First-principles data

Fr₂Na₃I₅ (francium sodium iodide) (space group C2/m) was studied in r2SCAN meta-GGA, where its CBM effective mass equals 0.31 mₑ.
Within rVV10, a sheet of InGaSe3 (space group C2/m) (2 layers) is found to have a CBM effective mass of 0.14 mₑ.
Within mBEEF, HgTeCl (space group P-1) is found to have a CBM effective mass of 0.20 mₑ.
Fe₂Si₈As₃P₅ (space group P1) was studied in MGGAC, where its CBM effective mass equals 0.67 mₑ.
Mg₅Se₄Te (space group I4̄m2) was studied in r2SCAN meta-GGA, where its CBM effective mass equals 0.22 mₑ.
Within DFT (PBEsol), Ba₂Sr₂Bi₂S (barium strontium bismuth sulfide) (space group I4/mmm) is found to have a CBM effective mass of 0.19 mₑ.
Within PBEsol+D3(BJ), Ga₃Al₂P₂Sb₃ (space group Cm) is found to have a CBM effective mass of 0.24 mₑ.
Within r2SCAN meta-GGA, SrCaMgAsSb (space group Cmc2₁) is found to have a CBM effective mass of 0.32 mₑ.